Crystal, Case, Theory, Remark, E_seg vs. substitutional solute in bulk CuAl2 (E_seg < 0: segregation favored) [eV]
Ni substituting for Al at the Σ5 (310)[001] symmetric tilt grain boundary in θ-CuAl2, "solute on the Al site 2.0 Å away from the interface plane, boundary area of 0.91 nm² per solute atom", r²SCAN, not checked against measurements, -0.26
Mn replacing Cu at the coincident-site interface formed by Al-terminated θ-CuAl2(001) and N-terminated WC-type TaN(0001), "substituting on the most open Cu site, one solute atom per 1.08 nm², matched at 3:15 surface cells, rotated by 15°, TaN strained by 0.1% and -3.7%", r²SCAN, "not checked against measurements; an idealized interface, with no sites tried inside the TaN", -0.34
Mn substituted on the Al sublattice at the Al-terminated θ-CuAl2(001) ‖ TiN(001) coincidence interface, "solute occupying an Al site 1.0 Å from the interface plane, one per 0.72 nm², surface cells matched 1:4, rotated by 0°, TiN strained 0.3% and 0.3%", r²SCAN, "not checked against measurements; an idealized interface, with no sites tried inside the TiN", -0.11
Co substituting for Al at the coincidence interface of Al-terminated θ-CuAl2(001) with two sheets of graphene, "most compressed Al site, substitutional, solute density 1 per 1.08 nm², matching ratio 3:20 surface cells, θ = 15°, graphene strain of 3.5% and -0.4%", r2SCAN+rVV10, "not checked against measurements; an idealized interface, with no sites tried inside the graphene", -0.15